{"formula": "CuAu-type copper indium sulfide", "case": "(110)-plane biaxial strain: -1.5%", "xc": "revTPSS", "calculated energy gap [eV]": 0.00, "experimental value": "unstrained CuInS2 (tetragonal, I-42d): band gap = 1.5 eV (direct)"}
{"formula": "trigonal MgScTi", "sg": "P3m1", "case": "lattice parameters set to MgScZr values", "xc": "HSE12", "remark": "without LO-TO splitting", "maximum zone-center phonon frequency (no LO-TO splitting) [cm⁻¹]": 238}
{"formula": "tetragonal AgHg2InTe4", "sg": "I-42m", "xc": "MS0", "volume per atom [A^3/atom]": 33.8}
{"formula": "orthorhombic BaMgS2", "sg": "Cmcm", "xc": "LDA", "directionally averaged hole effective mass (harmonic mean) [m0]": 0.627}